r²SCAN gives AlAm3S6 (space group Cmc21) an Al 3p contribution to N(E<sub>F</sub>) in states per eV per Al atom of 0.013, an Am 6d contribution to N(E<sub>F</sub>) in states per eV per Am atom of 0.049, an Am 5f contribution to N(E<sub>F</sub>) in states per eV per Am atom of 1.01 and a S 3p contribution to N(E<sub>F</sub>) in states per eV per S atom of 0.11.
r²SCAN predicts that Ca<sub>2</sub>PdPt<sub>3</sub> intermetallic (space group R-3m) has an occupation n_4d per Pd atom of 9.4, a DOS-weighted average of E − E<sub>F</sub> over occupied Pd 4d states of -3.14 eV, an occupation n_5d per Pt atom of 9.2 and a DOS-weighted average of E − E<sub>F</sub> over occupied Pt 5d states of -3.32 eV.
r²SCAN gives MgTiPdPt intermetallic (space group F-43m) an Im ε<sub>inter</sub> at ħω = 0.5 eV of 130, an Im ε<sub>inter</sub> at ħω = 0.75 eV of 55, an Im ε<sub>inter</sub> at ħω = 1 eV of 23, an Im ε<sub>inter</sub> at ħω = 1.25 eV of 18, an Im ε<sub>inter</sub> at ħω = 1.5 eV of 17 and an Im ε<sub>inter</sub> at ħω = 2 eV of 12.
r²SCAN gives ScMg<sub>2</sub>Rh intermetallic (space group Cmcm) a size of the Mg NMR quadrupolar coupling C<sub>Q</sub> of 6.49 MHz, a highest Mg NQR frequency of 1.75 MHz, a principal EFG component V<sub>zz</sub> at the Rh site of -6.17 ×10²¹ V/m² and an EFG asymmetry parameter η at the Rh site of 0.59.
r2SCAN shifted to the HSE06 gap predicts that DyMoO<sub>4</sub>F (space group P2<sub>1</sub>/c) (remark: 4f levels left out) has a direct absorption onset at α = 1 μm⁻¹ of 5.39 eV, a theoretical absorption onset relative to the band gap of 0.12 eV, a direct absorption onset at α = 10 μm⁻¹ of 5.45 eV, an α<sub>dir</sub>(589 nm) of 0.00 per μm and an ideal solar cell efficiency for a 0.5 μm thick absorber with direct absorption only of 0.0 %.
r²SCAN predicts that Pd<sub>4</sub>Ag<sub>3</sub> intermetallic (space group I4/mmm) has a mean Bader atomic volume of palladium of 15.8 Å3 and a mean Bader atomic volume of silver of 15.8 Å3.
r²SCAN gives Na<sub>8</sub>CeSi<sub>6</sub>O<sub>18</sub> (space group R-3m) a hydrostatic pressure coefficient of the energy gap of 67.3 meV/GPa, a theoretical slope of E<sub>g</sub> versus the natural logarithm of volume of -6.29 eV, a theoretical a<sub>V</sub> (lowest direct gap) of -6.29 eV and an incompressibility K of 93.4 GPa.
r²SCAN predicts that TlTi5Se8 (space group C2/m) has a wavelength of the reflectance dip of 530 nm and a reflectance at the local minimum of the reflection spectrum of 29 %.
r2SCAN+rVV10 predicts that C<sub>6</sub>H<sub>12</sub>ClNO<sub>3</sub> (space group P2<sub>1</sub>) has a NN H–O separation of 0.98 Å, a NN H–N separation of 1.04 Å, a NN C–H separation of 1.09 Å, a NN C–O separation of 1.21 Å and a NN H–Cl separation of 2.12 Å.
r2SCAN+rVV10 shifted to the HSE06 gap predicts that the cesium rubidium bromide Cs<sub>4</sub>RbBr<sub>5</sub> (space group I4/mmm) has a direct absorption onset at α = 1 μm⁻¹ of 5.54 eV, a theoretical absorption onset relative to the band gap of 0.02 eV, a direct absorption onset at α = 10 μm⁻¹ of 6.14 eV, an α<sub>dir</sub>(589 nm) of 0.00 per μm and an ideal solar cell efficiency for a 0.5 μm thick absorber with direct absorption only of 0.0 %.
r²SCAN gives the rhodium manganese silicide Rh<sub>2</sub>MnSi (space group P4/mmm) a Fermi-level density of states of 0.19 per eV per atom.
r2SCAN+rVV10 predicts that the lithium thallium scandium chloride Li<sub>2</sub>TlScCl<sub>6</sub> (space group R-3) has an electron effective mass of 2.70 mₑ.